Calculated properties

## β-manganese dioxide, start: r²SCAN
spin-polarised G0W0 from r2SCAN results
margin from the conduction edge up to the lowest empty d level by G0W0 from r2SCAN: 0.00 eV